First-principles data

crystal	space group	theory	remark	total magnetic moment per atom [μB per atom]
K6SeS2	Immm	r2SCAN	-	0.00
orthorhombic PmNiSi2	Cmcm, No. 63	r2SCAN	4f moments left out	0.00
rhombohedral Mg3Ni(O2)4	R-3, No. 148	r2SCAN+U	-	0.00
ZrTaBe2Si2	P-3m1	r2SCAN	-	0.00
tetragonal Ca2NF	I41/amd, No. 141	r2SCAN	-	0.00
orthorhombic GaVSiO5	Pnma, No. 62	HSE06	-	0.00
tetragonal NaSr2YRu4Si4	P4/mmm, No. 123	r2SCAN	-	0.00
orthorhombic Pb2ZnTeF4	Pmn21, No. 31	r2SCAN	-	0.00